Calculated properties

Sr2MnAs2 (space group Cmc21) by r2SCAN+rVV10 -> nearest-neighbour Mn–As distance 2.57 Å, nearest-neighbour Sr–As distance 3.02 Å
KNaNp₂Br₈ (potassium sodium neptunium bromide) (space group P1̄, #2) by r2SCAN+rVV10 -> hole effective mass at 6° from the c axis 2.1 m₀, hole effective mass at 17° from the normal to the ac plane 12 m₀, hole effective mass at 15° from the a axis 48 m₀
Sc-Fe-Ag compound Sc₂FeAg (space group P4/mmm, #123) by r2SCAN meta-GGA -> magnetic moment 0.2 μB/atom
Sn₃Br₅F (space group C2/m, #12) by r2SCAN+rVV10 -> mean Bader atomic volume of tin 23.7 Å3, mean Bader atomic volume of bromine 38.6 Å3, mean Bader atomic volume of fluorine 18.5 Å3